titanium tantalum aluminum carbide (TiTaAlC) (P$\bar{3}$m1), silicon replacing aluminum (Si$_\text{Al}$), substituted fraction x = 1/8 | DFT-PBEsol | lattice constant a 3.055 Å | lattice constant c 13.63 Å | mean distance from the doped site to its 12 nearest neighbours 2.925 Å | change in volume per atom -0.846 %
zinc scandium gallium oxide (Zn$_2$ScGa$_3$O$_8$) (R$\bar{3}$m) | DFT-PBE | volume 11 Å³ per atom
ordered Hf$_{0.5}$Zr$_{0.5}$O$_2$ (100) surface (Pmmn), thickness t = 5.4 Å | DFT-PBE (remark: doubtful: it includes the strain energy of another functional's geometry) | surface energy 1.6 J/m²
Bi$_3$SbTe$_6$ (Cm), sheet, 1-layer | HSE06@PBE | ionization potential 5.4 eV
delafossite LaCuO$_2$ (11$\bar{2}$0) surface (R$\bar{3}$m), thickness t = 9.5 Å | DFT-PBEsol | theoretical smallest direct gap 1.921 eV
rutile titanium dioxide (001) surface (P4$_2$/mnm), thickness t = 7.4 Å | DFT-PBE | electron affinity 4.2 eV [measured: TiO2 (rutile, P42/mnm): electron affinity = 4 eV]
ordered CuHg$_{0.5}$Zn$_{0.5}$ (110) surface (Pmmm), thickness t = 4.3 Å | DFT-PBEsol | surface energy 1.0 J/m²
HgMg$_3$S$_3$Se (11$\bar{2}$0) surface (P3m1), thickness t = 8.3 Å | DFT-PBE | theoretical band gap 2.0 eV
Ni$_6$SiSe$_2$ (100) surface (I4mm), thickness t = 5.3 Å | DFT-PBEsol | work function 4.8 eV
lithium tantalum niobium oxide (Li$_2$TaNbO$_6$) (C2) | DFT-r2SCAN | volume 12 Å³ per atom
Mg$_4$PBr$_5$ (10$\bar{1}$0) surface (P$\bar{6}$2m), thickness t = 13.6 Å | revPBE+D3(BJ) (remark: doubtful: it includes the strain energy of another functional's geometry) | surface energy 0.2 J/m²
intermetallic AgCu (C2/m) | vdW-DF-C09 (remark: doubtful: it includes the strain energy of another functional's geometry) | energy of formation 0.1 eV per atom
Zn$_2$SiGeP$_4$ (I$\bar{4}$) | MACE-MPA-0 (machine-learned potential) | shear modulus (Hill average) 39.48 GPa | Young's modulus (Hill average) 102.4 GPa | highest zone-centre vibration of the computed cell 413.6 cm⁻¹ | energy of mixing from ZnGeP2 and ZnSiP2 in the I-42d structure -4.195 meV/atom
Ba3SrZr2Sn2O12 (I4mm) | DFT-PBEsol | mean electron mass 0.32 electron masses
tantalum molybdenum nitride (TaMo$_3$N$_4$) (P$\bar{6}$m2), carbon replacing nitrogen (C$_\text{N}$) (next to 3 Mo and 3 Ta), dopant: C, 25% | DFT-PBE | density of states within about 0.4 eV of the Fermi level 0.349 states/eV per atom
SnSSe (P3m1), bismuth replacing selenium (Bi$_\text{Se}$) (site 2 of 3), substituted fraction x = 1/12 | r²SCAN+D3(BJ) | lattice constant a 3.735 Å | lattice constant c 18.59 Å | mean distance from the doped site to its 3 nearest neighbours 3.044 Å | change in volume per atom 1.030 %
Te$_8$Se (100) surface (C2), thickness t = 7.4 Å | DFT-PBE | electron affinity 4.0 eV
moissanite-6H (silicon carbide), bismuth replacing silicon (Bi$_\text{Si}$) (site 3 of 3), substituted fraction x = 1/24 | DFT-PBE | lattice constant a 3.124 Å | lattice constant c 15.31 Å | mean distance from the doped site to its 4 nearest neighbours 2.159 Å | change in volume per atom 2.736 %
ZnWO4 (P2/c), (001) surface, 10.0 Å film | RPBE | theoretical band gap 3.3 eV
Hg$_6$SSe$_2$Te$_3$ (P3m1), neutral sulfur antisite on the selenium site (S$_\text{Se}$) (site 2 of 2), 36-site supercell, all Δμ = 0 relative to the elemental phases | MACE-MPA-0 (machine-learned potential) | defect formation energy 0.2 eV
SnSi$_2$CGe$_2$ (100) surface (Imm2), thickness t = 3.8 Å | PET-MAD-S 1.6 (machine-learned potential) | surface energy 1.0 J/m²
GeBi$_2$Te$_4$ (R3m), gold replacing germanium (Au$_\text{Ge}$), substituted fraction x = 1/4 | DFT-PBE | theoretical widest gap near the Fermi level 0.263 eV | theoretical gap between filled and empty levels 0.000 eV [measured: undoped GeBi2Te4 (R-3m): optical gap = 0.23 eV (298 K)]
lead tin selenide (Pb$_4$SnSe$_5$) (R$\bar{3}$m), (11$\bar{2}$0)-oriented surface, thickness t = 4.4 Å | DFT-PBE | theoretical smallest direct gap 1.431 eV
CdZnSeTe (R3m), (11-20) surface, 6.6 Å film | WC | surface energy 0.4 J/m²
Hf$_2$SnSiO$_8$ (I$\bar{4}$m2) | MACE-MPA-0 (machine-learned potential) (remark: doubtful: the cell and its end members may not have kept one structure) | energy of mixing from HfSiO4 and HfSnO4 in the I41/amd structure 23.45 meV/atom
FeAs2 (Pnnm), neutral Fe vacancy, 24-atom cell, Fe-rich | PET-OMat-S (machine-learned potential) | defect formation energy 2.0 eV
rutile tin dioxide (P4$_2$/mnm), nitrogen replacing oxygen (N$_\text{O}$), (001)-oriented, in-plane biaxial strain of -0.8%, 1 of 16 sites doped | MACE-MPA-0 (machine-learned potential) | substitution energy 4.4 eV
ordered Cd$_{0.5}$Zn$_{0.5}$S (R3m), neutral cadmium-site vacancy (V$_\text{Cd}$) (site 2 of 2), 32-site supercell, all Δμ = 0 relative to the elemental phases | PBE+D3(BJ) (remark: doubtful: it includes the strain energy of another functional's geometry) | defect formation energy 3.4 eV
intermetallic Fe$_5$Ni (010) surface (Cmmm), thickness t = 6.0 Å | DFT-PBE | surface energy 2.5 J/m²
rock-salt MgSe (Fm-3m) | DFT-PBE | volume 21 Å³ per atom
Cs$_2$SnBr$_5$Cl (I4mm) | DFT-PBEsol | mean electronic relative permittivity 3.513 | long-wavelength refractive index (mean over directions) 1.874
scandium lutetium aluminum oxide (ScLuAl$_2$O$_6$) (P$\bar{3}$m1), fluorine replacing oxygen (F$_\text{O}$) (site 1 of 3), substituted fraction x = 1/18 | DFT-PBE | substitution energy 1.6 eV